First-principles data

OH/H-terminated Si(100)-(2×1) (one of each per dimer, all OH on the same side of the dimer row), O atom (in ClMoO2; bonded to Mo; one of 2 alike) of the adsorbed product of the step O-H* + MoO2Cl2 → O-MoO2Cl* + HCl, 0.85 nm⁻² coverage
functional: r2SCAN on r2SCAN+rVV10 geometries
remark: the product may have lower forms
initial-state Bader charge of O (no core hole): -0.79 e

α-cristobalite SiO2(101) with 4.9 single silanols per nm², surface O atom (bonded to Si, and to Mo of the adsorbate; 0.4 Å below the adsorbate-free surface's top heavy atom) beside the adsorbed product of the step O-MoCl4* + HCOOH → O-MoCl3(O2CH)* + HCl (earlier: MoCl5 binds at O-H and loses Cl as HCl), coverage 0.61 per nm²
functional: r2SCAN on r2SCAN+rVV10 geometries
remark: the product may have lower forms
initial-state Bader charge of O (no core hole): -1.20 e
Bader charge of O with the core hole (hole charge included): -0.77 e

(-111)-oriented monoclinic HfO2 after surface hydroxylation (2.3 × 10¹⁴ terminal and 2.3 × 10¹⁴ bridging OH groups/cm²), surface O atom (bonded to O and 3 Hf; 1.4 Å below the adsorbate-free surface's top heavy atom) beside reacted F2 (split into 2 × F (on Hf)), 0.76 nm⁻² coverage
functional: r2SCAN on r2SCAN+rVV10 geometries
remark: other products may be lower; less sure, as electrons probably drifted into a level that the hole pulls down
Bader charge of O with the core hole (hole charge included): -0.40 e

amorphous Si3N4 surface with 4.3 NH2 and 4.3 NH groups per nm², O atom (in a molecule with no bond to the surface; bonded to H and C; donating an H bond to N) of intact adsorbed HCOOH, 0.86 nm⁻² coverage
functional: r2SCAN on r2SCAN+rVV10 geometries
remark: one small patch, and a learned potential made the glass; the surface is metastable, as it has a lower form
initial-state Bader charge of O (no core hole): -1.25 e
Bader charge of O with the core hole (hole charge included): -0.72 e
Bader electrons gained by the adsorbate upon core-hole creation (overestimates the charge transfer): 0.18